Computed values

Task: estimate the r²SCAN+SOC result for the ZrAuAl2(100) surface (Cmcm) (10.2 Å film) (remark: doubtful: it includes the strain energy of another functional's geometry).
Answer: surface energy γ 1.72 J/m^2

Task: estimate the vdW-DF-C09 result for the (110) surface of PtIn5 (I4/mcm) (10.5 Å film) (remark: doubtful: it includes the strain energy of another functional's geometry).
Answer: surface energy γ 0.81 J/m^2

Task: estimate the AM05 result for the Rh5Cu(110) surface (C2/m) (6.8 Å film) (remark: doubtful: it includes the strain energy of another functional's geometry).
Answer: surface energy γ 2.87 J/m^2

Task: estimate the PET-OMat-S (machine-learned potential) result for the (010) surface of V2Se3 (P21/m) (8.2 Å film).
Answer: surface energy γ 0.55 J/m^2

Q: What does r²SCAN+SOC give for the (110) facet of platinum digermanide (PtGe2) (Fm-3m) (10.6 Å film)?
A: The surface energy γ is 0.79 J/m^2.

Q: What does LDA give for the Mg2Tl(10-10) surface (P-62m) (14.1 Å film) (remark: doubtful: it includes the strain energy of another functional's geometry)?
A: The surface energy γ is 0.68 J/m^2.

Q: What does HSE06 give for the ScCuGa2(010) surface (Cmcm) (9.6 Å film) (remark: doubtful: it includes the strain energy of another functional's geometry)?
A: The surface energy γ is 1.26 J/m^2.

Q: What does HSE06 give for the (100) surface of Ag2CdGeS4 (I-42m) (8.4 Å film)?
A: The surface energy γ is 0.68 J/m^2.

Q: What does r²SCAN+SOC give for the CaYPt2(110) surface (P4/mmm) (9.8 Å film)?
A: The surface energy γ is 1.01 J/m^2.

Task: estimate the PBEsol result for the TaW2(100) surface (C2/m) (9.6 Å film).
Answer: surface energy γ 4.03 J/m^2

Q: What does PBEsol give for the Ni4CuAl5(101) surface (P4/mmm) (8.5 Å film)?
A: The surface energy γ is 2.38 J/m^2.

Q: What does MACE-MPA-0 (machine-learned potential) give for the (100) surface of Zr3TiN4 (I4/mmm) (11.2 Å film)?
A: The surface energy γ is 1.36 J/m^2.

Task: estimate the MACE-MPA-0 (machine-learned potential) result for the ScHf2Si2(100) surface (P4/mbm) (7.0 Å film).
Answer: surface energy γ 2.02 J/m^2

Task: estimate the PET-OMat-S (machine-learned potential) result for the (10-10) surface of TaW6 (R-3) (6.8 Å film).
Answer: surface energy γ 3.29 J/m^2

Task: estimate the r²SCAN+D3(BJ) result for the (110) facet of zinc metatitanate (ZnTiO3) (P-1) (11.7 Å film).
Answer: surface energy γ 1.28 J/m^2

Q: What does HSE06 give for the (110) surface of RhNi4 (I4/mmm) (5.4 Å film) (remark: doubtful: it includes the strain energy of another functional's geometry)?
A: The surface energy γ is 1.61 J/m^2.

Q: What does r2SCAN give for the Sc2In3(110) surface (P4/m) (10.0 Å film)?
A: The surface energy γ is 1.32 J/m^2.

Q: What does HISS give for the (100) surface of MgZn3O4 (I4/mmm) (10.6 Å film) (remark: doubtful: it includes the strain energy of another functional's geometry)?
A: The surface energy γ is 0.86 J/m^2.

Task: estimate the EAM (force field) result for the (10-10) surface of Ta2W9Mo (P-3m1) (11.6 Å film).
Answer: surface energy γ 2.88 J/m^2

Q: What does LDA+SOC give for the ordered Zr0.5Ti0.5Mn2(10-10) surface (P-3m1) (4.1 Å film) (remark: doubtful: it includes the strain energy of another functional's geometry)?
A: The surface energy γ is 3.07 J/m^2.

Task: estimate the r²SCAN+rVV10 result for the (001) facet of cobalt tellurite (CoTeO3) (Pnma) (7.9 Å film) (remark: not the ground state; doubtful: it includes the strain energy of another functional's geometry).
Answer: surface energy γ 0.87 J/m^2

Q: What does optPBE-vdW give for the FePt2Ni6(100) surface (C2/m) (7.7 Å film) (remark: doubtful: it includes the strain energy of another functional's geometry)?
A: The surface energy γ is 2.23 J/m^2.

Q: What does HSE12s give for the PtCu2(10-10) surface (P-3m1) (6.9 Å film) (remark: doubtful: it includes the strain energy of another functional's geometry)?
A: The surface energy γ is 1.80 J/m^2.

Q: What does r²SCAN+SOC give for the Nb2Si(101) surface (I4/mcm) (9.8 Å film) (remark: doubtful: it includes the strain energy of another functional's geometry)?
A: The surface energy γ is 2.50 J/m^2.